formula	symmetry	system	theory	remark	result
baddeleyite-type HfO2	-	Na substitutional on Hf (NaHf)	DD-RSH-CAM	-	distance from the Na atom to its nearest neighbour, O (charge -3) 2.18 Å; displacement of the Na atom from the lattice site (charge -3) 0.06 Å
freestanding (110)-oriented rutile TiO2 (P42/mnm) film 4 cation layers thick	-	2×1 cell, with 2 × (O replaced by 2 F) on each face per 38 Å² cell	r2SCAN+rVV10	not checked against measurements	surface energy (mean of both faces, relative to the crystal and free HF and H2O at 0 K) -0.38 J/m2; energy change from the bare film (per O replaced by 2 F, taking up HF and giving off H2O, negative if favorable) -1.444 eV; magnitude of the difference between its faces' vacuum levels 0.00 eV; change in ionisation energy from the bare film (from the bulk band edge, mean of both faces) 1.37 eV
CH2CHCH on Rh(211)	-	-	r2SCAN+rVV10//rev-vdW-DF2	the same calculation in rev-vdW-DF2 missed its lab check; the slab's lower magnetic state isn't used	formation energy (against CH4(g) and H2(g)) 2.20 eV
V_O near the a-HfO2/a-InGa3Zn2O8 interface	-	0.7 Å from interface 2 on the amorphous InGa3Zn2O8 side	HISS	one site in one model; one charge is only metastable; the glass itself may hold the carrier; a lower structure may be missing; the same calculation in HSE06 missed its lab check	transition level above valence band of amorphous InGa3Zn2O8 (+2/+1) 4.65 eV; transition level above valence band of amorphous InGa3Zn2O8 (+2/0) 3.92 eV
RuAl	Pm-3m	free-standing 1.9 nm thick (110) film, 9 atomic layers, with 7.9 F atoms/nm² adsorbed in an ordered layer on the top face, 300 K, current along [001], by projection on atomic spheres	DFT (r2SCAN)	-	share of the ballistic conductance (layer 6 from the top, Al/Ru) 11.1 %; share of the ballistic conductance (layer 7 from the top, Al/Ru) 10.0 %; share of the ballistic conductance (layer 8 from the top, Al/Ru) 10.9 %; share of the ballistic conductance (layer 9 from the top, Al/Ru) 13.1 %
75% Zr-substituted polar orthorhombic HfO2 (Pca21) with layer-by-layer dopant filling of adjacent cation planes normal to b	-	fully relaxed Zr24Hf8O64 supercell	DFT (PBEsol)	-	calculated band gap (counting any defect levels) 3.97 eV
amorphous hydrogenated silicon carbonitride (a-SiCN:H) containing 21 at.% hydrogen (Si46N32C26H28 model)	-	one CH4 molecule, site: one cell's bottleneck, ring: 11 Si, 5 C, 6 N, center to nearest atom of undisturbed glass: 1.82 Å, shortest contact: H–H 1.73 Å	r2SCAN on r2SCAN+rVV10 geometries	not checked against measurements; the glass is a bond-switching model; for the intact gas, which may also react with the glass; counted from a lower form of the glass	barrier to diffusion (highest point of the easiest path through the glass, relative to the lowest site) 1.30 eV
extra H2O (molecular or dissociated to form two hydroxyls) in amorphous Ga2O3	-	at a site beside a void where it rests at charge 0 as two hydroxyls, with O bonded to Ga at 1.92 Å, Ga at 1.94 Å, and O bonded to Ga at 1.88 Å, Ga at 1.95 Å	HSE06 (relaxed in HSE06)	a learned potential made the glass; not checked against measurements, and a related check on crystals missed; one site in one model	energy as two hydroxyls less that as the whole molecule -0.64 eV
a-InGaZnO4 (low density, 5.53 g/cc)	-	In atom (bonded to 5 O and 1 H; to 5 O without the defect; 2.30 Å from the defect) at interstitial H (charge -1; as H on metal; nearest metals In at 1.8 Å, In at 2.3 Å, Ga at 3.2 Å, Zn at 3.5 Å and Ga at 3.5 Å)	DFT (r2SCAN)	not checked against measurements; a learned potential made the glass; usually not the lowest form at this charge; without the cell's charged background, about 0.2 eV higher per unit of positive charge; with the core hole its sign may differ	initial-state In 1s binding-energy shift (relative to its element's mean in the defect-free film) -0.40 eV; initial-state In 1s binding-energy shift (relative to the same atom without the defect) -0.33 eV
reaction Ru(acac)2(CO)* → Ru(acac)2* + CO* on Ru(10-11)	-	acac: acetylacetonate	harmonic transition-state theory on r2SCAN+rVV10//rev-vdW-DF2	the same calculation in rev-vdW-DF2 missed its lab check on barriers; an earlier saddle may be higher; no saddle was found on the path	log10 of the forward rate constant in s⁻¹ (200 °C) 9.8; log10 of the forward rate constant in s⁻¹ (300 °C) 10.7; log10 of the forward rate constant in s⁻¹ (400 °C) 11.3; log10 of the backward rate constant in s⁻¹ (300 °C, per site at unit coverages) 10.3
Al(C2H5)(acac) adsorbed on Al-terminated θ-CuAl2(001)	-	acac: acetylacetonate	rev-vdW-DF2	this method missed its lab check	formation energy (against Al(s), CH4(g), H2O(g) and H2(g)) 3.13 eV
a-InGaZnO (In:Ga:Zn = 2:1:2)	-	O atom (bonded to 2 In, 1 Ga and 1 Zn; 3.16 Å from the defect) at an O vacancy holding one H (charge +1; as H on metal; the missing O was bonded to 3 In and 1 Ga; nearest metals Ga at 1.9 Å, In at 2.2 Å, In at 2.4 Å, In at 2.5 Å and Ga at 3.4 Å)	DFT (r2SCAN)	not checked against measurements; a learned potential made the glass; without the cell's charged background, about 0.2 eV higher per unit of positive charge; with the core hole its sign may differ	initial-state O 1s binding-energy shift (relative to its element's mean in the defect-free film) 0.45 eV; initial-state O 1s binding-energy shift (relative to the same atom without the defect) 0.08 eV
Si(110) slab with a single H atom adsorbed on every top-layer atom	-	band of the symmetric Si-C stretch of CH3 bonded to Si (one mode per cell) at the reacting site after the step Si-H* + SiMe3(NMe2) → Si-SiMe3* + HNMe2, simulation cell of 1.3 nm²	DFT (PBEsol)	not checked against measurements; the product may have lower forms	infrared intensity (per cell, field normal to the surface) 5.5 km/mol
Sn on Se's site in free-standing monolayer SnSe (puckered)	-	-	hybrid DFT (HSE06)	an unsure charge correction; such values missed their lab check	transition level above valence band (+2/0) 0.35 eV; transition level below conduction band (+2/0) 1.25 eV; transition level relative to the vacuum level (+2/0) -4.43 eV
dissociative electron ionisation of an isolated PbF4 molecule into PbF3⁺, atomic fluorine and 2 outgoing electrons	-	-	CCSD(T)//ωB97X-D3(BJ)	not checked against measurements	thermochemical threshold energy at 0 K 13.95 eV
Pt3Sb	I4/mmm	structure optimized with r2SCAN	DFT (r2SCAN)	-	ballistic conductance per area (across the (001) plane) 0.0587 ×10¹⁵ S/m²; ballistic conductance per area (across the (100) plane) 0.164 ×10¹⁵ S/m²; ballistic conductance per area (across the (110) plane) 0.167 ×10¹⁵ S/m²; ballistic conductance per area (across the (101) plane) 0.162 ×10¹⁵ S/m²; ballistic conductance per area (across the (111) plane) 0.166 ×10¹⁵ S/m²
(0001)-cut slab of B4 (wurtzite, P63mc) ZnO with 7 cationic layers and vacuum on both sides	-	zero adsorbate coverage	r2SCAN+rVV10	not checked against measurements	mean bond length of O bound to 4 cations (at the polarization's positive face) 1.96 Å; mean Bader charge of O bound to 4 cations (at the polarization's positive face) -1.28 e
second transition state in the aqueous cleavage of the Si-O bond of Si(OH)3-OSi(OH)3 (a cluster model of SiO2) by acid hydrolysis with H3O⁺	-	no further explicit waters, etchant at 1 mol/L, associative path; at this point: Si-O breaks	ωB97M-V/SMD//B3LYP-D4	-	Si-O Wiberg bond order (bond to the leaving group) 0.20; intrinsic atomic orbital charge on the central Si 1.94 e; intrinsic atomic orbital charge on the leaving O -0.85 e
gas-phase oxidative addition Rh(C2H4)2(acac) + H2 → RhH2(C2H4)2(acac)	-	acac: acetylacetonate	transition-state theory with Eckart tunneling on PBE0-D3(BJ)//ωB97X-D3(BJ)	the same calculation in ωB97M-V missed its lab check on rates; may be far slower at low pressure	log10 of the rate constant in cm³ molecule⁻¹ s⁻¹ (100 °C, high-pressure limit) -21.9; log10 of the rate constant in cm³ molecule⁻¹ s⁻¹ (200 °C, high-pressure limit) -19.7; log10 of the rate constant in cm³ molecule⁻¹ s⁻¹ (300 °C, high-pressure limit) -18.2; log10 of the rate constant in cm³ molecule⁻¹ s⁻¹ (400 °C, high-pressure limit) -17.2
Hf0.5Zr0.5O2:La (6.25 cat%) in the monoclinic P21/c phase with compensating V_O on 1.56% of sites	-	epitaxially strained to the (111) plane of the polar phase at 0% biaxial strain, in its own lowest-energy orientation, single Hf15Zr15La2O63 SQS	DFT (PBEsol)	not checked against measurements; the monoclinic phase is strongly distorted	shortest edge of the pseudocubic cell 4.940 Å; middle edge of the pseudocubic cell 5.087 Å; longest edge of the pseudocubic cell 5.294 Å
clean W(110) surface	-	one impact of a neutral 25 eV Ar atom, 0° off-normal, 0 K slab, initial line of flight 0.87 Å from W in the top layer and 0.84 Å from W at z = 2.1 Å, depth z positive into the slab from the outermost host atom	r2SCAN molecular dynamics	one trajectory, not a mean	kinetic energy of the slab (at 143.8 fs) 2.65 eV; kinetic energy of the slab (at 311.8 fs) 3.15 eV
interstitial H in amorphous In-Ga-Zn oxide (In:Ga:Zn = 3:1:2)	-	mean over sites	HISS	a learned potential made the glass; leaves out levels buried in the valence band, so may be too shallow	filled Kohn-Sham level of H relative to the conduction band minimum (charge -1) -2.61 eV
copper cluster (n = 6) on a bare InP(110) substrate	-	most stable structure located, not reacted with the substrate	DFT (PBEsol)	the same calculation in r2SCAN+rVV10 missed its lab check; an atom lies within the surface; may include a change of the surface itself; includes the cost of raising sunken adatoms to the surface; rests on an intact structure that is metastable against reacting with the surface	binding energy per atom against isolated adatoms (positive if bound) 0.47 eV; energy to detach one atom as an isolated adatom 0.52 eV
amorphous Ga-Zn-O with Ga:Zn = 1:2	-	O atom (bonded to 3 Ga and 1 Zn; 3.80 Å from the defect) at interstitial H (charge +1; as a hydroxyl; nearest metals Ga at 2.4 Å, Zn at 2.5 Å, Zn at 2.5 Å, Zn at 2.6 Å and Zn at 2.8 Å)	HSE06 on r2SCAN geometries	such values missed their lab check; a learned potential made the glass; includes a lasting rearrangement of the glass	quadrupole coupling C_Q of ¹⁷O 2.09 MHz